Computed values

At the PBEsol level, the Pb4GeSeTe4 (11-20) surface [R3m, no. 160] (4.4 Å film) shows a mean distance to the nearest neighbour of 2.880 Å, a distance between the film's outermost nuclei of 2.599 Å and a shortest distance between two atoms of 2.515 Å.